DFT results

Formula, System, Method, Remark, EB(Mg 2p3/2) − EB(substrate Mg 2p3/2) [eV], "Mg 2p3/2 core-level shift excluding final-state screening, relative to the same line of the substrate [eV]", "Mg 2p3/2 XPS shift due to final-state effects, measured from the substrate's own peak [eV]"
bare MgO(100), "surface Mg atom (bonded to 5 O, and to N of the adsorbate; 0.1 Å above the adsorbate-free surface's top heavy atom; one of 3 alike) beside intact adsorbed Zr(NEtMe)4, coverage 0.71 per nm²", r2SCAN ΔSCF on r2SCAN+rVV10 geometries, "its lab check passed, but had no case like this", 0.44, 0.43, 0.01